Computed values

Crystal, Space group, Method, R2SCAN gap with the coupling [eV], experimental value
Li3(N2H4)(BH4)3, P21, r2SCAN+SOC, 6.51, -
TlRb3F6, I4/mmm, r2SCAN+SOC, 3.71, -
ZrHf2Ba3O9, P-3m1, r2SCAN+SOC, 3.95, -
Y13La3O24, C2, r2SCAN+SOC, 4.17, -
CaCeO2Te, I4mm, r2SCAN+SOC, 0.30, -
Ba2PdBr6, P21/c, r2SCAN+SOC, 1.21, -
Bi2FrCl7, Cmmm, r2SCAN+SOC, 1.58, -
BaNa2SiS4, I-42m, r2SCAN+SOC, 3.35, -
IrS2, Pnma, r2SCAN+SOC, 0.62, optical gap 0.9 eV (298 K)
MgPbLi2Cl6, R3, r2SCAN+SOC, 3.93, -
C20H28N6O6, P-1, r2SCAN+SOC, 2.88, -
C9H9NO5S, P-1, r2SCAN+SOC, 2.77, -